Crystal	Symmetry	Functional	Remark	Result
BiHf on top of ZrO2	-	r²SCAN with HSE06 band edges	a learned potential made the glass; doubtful	hole barrier 4.25 eV
Ca2ScO3	Immm	r2SCAN meta-GGA	-	formation energy -3.13 eV/atom
hexagonal NiSb(10-11) on trigonal Mg3Nb6O11(10-10), fit 2	-	r²SCAN+rVV10 with HSE06 band edges	this method failed a lab check: a barrier's change between two metals on one substrate	electron barrier 0.708 eV; hole barrier 0.473 eV
P42/mnm SnO2(100) on F-43m CdTe(110)	-	r²SCAN+rVV10	-	work of separation 0.733 J/m²; shortest distance across 2.23 Å; interface dipole 1.16 eV
orthorhombic perovskite NaMgF3(010)/cubic GaAs(110) heterojunction	-	r²SCAN+rVV10 with HSE06 band edges	-	valence offset (film less substrate) -5.71 eV; conduction offset (film less substrate) 2.59 eV
Si1−xGex (x = 0.5625)/Si1−xGex (x = 0.09375), strained to Ge (110)	-	HSE06+SOC	-	electron barrier from the first layer into the second -0.303 eV; hole barrier from the first layer into the second 0.220 eV; computed first layer's gap 0.894 eV; computed second layer's gap 0.811 eV
Fm-3m LaMg3(100) on R-3m AgInO2(01-12)	-	r²SCAN+rVV10	-	shortest distance across 1.89 Å; interface dipole -1.06 eV
In0.6875Ga0.3125As0.1875P0.8125/In0.4375Al0.5625As on InP(001)	-	HSE06+SOC	-	electron barrier from the first layer into the second 0.326 eV; hole barrier from the first layer into the second 0.0183 eV; computed first layer's gap 1.18 eV; computed second layer's gap 1.53 eV
monoclinic SrSiO3(11-1)/tetragonal Ba2HfS4(001) heterojunction	-	r²SCAN+rVV10 with HSE06 band edges	-	valence offset (film less substrate) -2.96 eV; conduction offset (film less substrate) 1.88 eV
zircon-type scandium orthoarsenate	I4_1/amd	r2SCAN meta-GGA	-	magnetic moment 0.00 μB/atom
fcc Ag(100) on β-BeO2H2(001)	-	r²SCAN+rVV10 with HSE06 band edges	this method failed a lab check: a barrier's change between two metals on one substrate	electron barrier 2.50 eV; hole barrier 5.11 eV
rhombohedral Ba2NF(0001)/cubic InP(111)A heterojunction, fit 4	-	r²SCAN+rVV10 with HSE06 band edges	-	valence offset (film less substrate) 0.502 eV; conduction offset (film less substrate) 0.959 eV
cubic GaP(100)/cubic LaAlO3(100) heterojunction, fit 3	-	r²SCAN+rVV10 with HSE06 band edges	-	valence offset (film less substrate) 2.79 eV; conduction offset (film less substrate) 0.135 eV
cubic MgAl2O4(111) covered by rhombohedral MgTiO3(01-12)	-	r²SCAN+rVV10	-	work of separation 2.55 J/m²; shortest distance across 1.89 Å; interface dipole 2.14 eV
Y2Cr2C3	C2/m	r2SCAN meta-GGA	-	density 5.59 g/cm³; energy above competing phases -9 meV/atom; cohesive energy 5.78 eV/atom; states at Fermi level 0.41 per eV per atom
fcc Al(111) on trigonal GeO2(10-11)	-	r²SCAN+rVV10 with HSE06 band edges	this method failed a lab check: a barrier's change between two metals on one substrate	electron barrier 0.343 eV; hole barrier 5.09 eV
Ti3N2(11-20) slab	R-3c	r2SCAN meta-GGA	-	work function 3.36 eV
trigonal SiO2(10-10) covered by loellingite FeAs2(010)	-	r²SCAN+rVV10	-	shortest distance across 1.94 Å
InxGa1−xSb (x = 0.1875)/Al0.25Ga0.75As0.3125Sb0.6875, strained to GaSb (001)	-	HSE06+SOC	-	electron barrier from the first layer into the second 0.000219 eV; hole barrier from the first layer into the second 0.223 eV; computed first layer's gap 0.425 eV; computed second layer's gap 0.649 eV
cubic YN(100) covered by tetragonal HfO2(001)	-	r²SCAN+rVV10	-	work of separation 1.47 J/m²; shortest distance across 2.23 Å; interface dipole 1.82 eV
I-42d CuInSe2(110) on P4mm BaTiO3(100), fit 2	-	r²SCAN+rVV10 with HSE06 band edges	-	valence offset (film less substrate) 2.57 eV; conduction offset (film less substrate) 0.0282 eV
orthorhombic BaMgF4(010) covered by rock-salt MgO(100)	-	r²SCAN+rVV10	-	work of separation 0.692 J/m²; shortest distance across 2.03 Å; interface dipole 0.325 eV
Pnma TcP3(100) on I-42d MgSiAs2(100)	-	r²SCAN+rVV10	-	work of separation 1.53 J/m²; shortest distance across 2.25 Å; interface dipole 0.121 eV
CsCl-type ThTe(110) covered by orthorhombic HfSi(110)	-	r²SCAN+rVV10	-	work of separation 2.11 J/m²; shortest distance across 2.93 Å; contact potential 1.20 eV
B27-TiB(101) covered by tetragonal Sn(110), fit 3	-	r²SCAN+rVV10	-	work of separation 3.07 J/m²; shortest distance across 2.65 Å; contact potential 0.650 eV
cubic CdTe(110) covered by tetragonal YSi2(001)	-	r²SCAN+rVV10	-	shortest distance across 2.55 Å; interface dipole -0.0666 eV
tetragonal BaMoO4(001)/hexagonal MoSe2(0001) heterojunction	-	r²SCAN+rVV10 with HSE06 band edges	-	valence offset (film less substrate) -2.66 eV; conduction offset (film less substrate) 1.47 eV
Fm-3m Au(111) on C2/c BiO2(111), fit 2	-	r²SCAN+rVV10 with HSE06 band edges	this method failed a lab check: a barrier's change between two metals on one substrate	electron barrier 0.232 eV; hole barrier 2.08 eV
trigonal GeO2(10-10) covered by hexagonal MoSe2(0001)	-	r²SCAN+rVV10	-	work of separation 0.268 J/m²
AcCu2Al5	Immm	r2SCAN meta-GGA	-	volume 18.2 Å³/atom
P-31m BaSb2O6(11-20) on P-4m2 AlInAs2(001) [zincblende (100)]	-	r²SCAN+rVV10 with HSE06 band edges	-	valence offset (film less substrate) -3.58 eV; conduction offset (film less substrate) -0.110 eV
Fd-3m Bi2Ru2O7(111) on P-3m1 HfS2(0001)	-	r²SCAN+rVV10	-	shortest distance across 2.66 Å; interface dipole -1.49 eV